bare Co(0001), surface Co atom (bonded to 9 Co, and to Mo of the adsorbate; 0.1 Å below the adsorbate-free surface's top heavy atom) beside the adsorbed product of the step MoO2Cl* → MoO2* + Cl* (earlier: MoO2Cl2 dissociates at its bond to Cl), coverage 1.19 per nm² by PBEsol ΔSCF on r²SCAN+rVV10 geometries (remark: its lab check passed, but had no case like this; the product may have lower forms; about the mean of a spin-split line) -> Co 2p3/2 CLS relative to the substrate component 0.09 eV
CoSi2(111) (bare, Si-Co-Si termination), surface Co atom (bonded to 2 H and 7 Si; 0.3 Å below the adsorbate-free surface's top heavy atom) beside reacted H2 (split into 2 × H (on Co and Si)), surface coverage 0.91 nm⁻² by RPBE ΔSCF on r²SCAN+rVV10 geometries (remark: its lab check passed, but had no case like this; other products may be lower) -> Co 2p3/2 CLS relative to the substrate component 0.08 eV